DFT results

According to HSE06, Al substituting for Si (site 1 of 2) in Nb3WSi2C6 [P3m1] (1 in 6) has a density of states within about 0.4 eV of the Fermi level of 0.302 states/eV per atom.

At the rVV10 level, a neutral O interstitial in Ag2RhCl6 [R-3] (36-atom cell) shows a density of states within about 0.4 eV of the Fermi level of 0.775 states/eV per atom.